DFT results

Formula, Case, Functional, Remark, Result
the aqueous cleavage of the In-As bond of In(OH)2(H2O)-AsH2 (a cluster model of InAs) by OH⁻, "6 further explicit waters, etchant at 1 mol/L, hydrolysis", r2SCAN-D4/SMD//B3LYP-D4, "this method missed its lab check; the change with temperature is unreliable; the metal has fewer neighbors than in many solids, so may react far more easily than its film; the metal may hold too few waters; ωB97M-V's barriers on metals are below measured ones", log10 of the pseudo-first-order Eyring rate constant per bond in s⁻¹ at 80 °C and 1 mol/L etchant -1.7
OH⁻ attack on the Si-Si bond of Si(NH₂)₃-SiH₃ in water (cluster model of silicon-rich silicon nitride), "3 additional explicit H₂O, etchant at 1 mol L⁻¹, associative reaction path", PBE0-D3(BJ)/SMD//B3LYP-D4, this method missed its lab check; the change with temperature is unreliable, log10 of the pseudo-first-order Eyring rate constant per bond in s⁻¹ at 80 °C and 1 mol/L etchant 2.0
oxidation of the Ge-Ge bond in the GeH(GeH₃)₂-GeH₃ cluster (a model for germanium) by H₂O₂ in the presence of F⁻ in aqueous medium, "+3 explicit H2O, [preassociated etchant] = 1 M, one-step oxidation", LC-ωPBE-D3(BJ)/SMD//B3LYP-D4, this method missed its lab check; the change with temperature is unreliable; ωB97M-V's barriers for Ge and SiGe are far above those from measured etch rates, log10 of the reaction rate per bond in 1/s from the Eyring equation at 80 °C with the preassociated etchant complex at 1 M -16.7
Si–N bond scission by NH₄⁺/HF₂⁻ in water for the Si(NH₂)₂(OH)-N(SiH₃)₂ cluster model of silicon nitride, "associative reaction path, 1 M etchant as a preformed complex, 3 added explicit waters", r2SCAN-D4/SMD//B3LYP-D4, "this method missed its lab check; the change with temperature is unreliable; probably overstates the barrier, as another protonated group would leave first; another path, with a much lower barrier, may be taken instead; ωB97M-V's Si-N barriers are far below those from measured etch rates", log10 of the reaction rate per bond in 1/s from the Eyring equation at 80 °C with the preassociated etchant complex at 1 M 2.2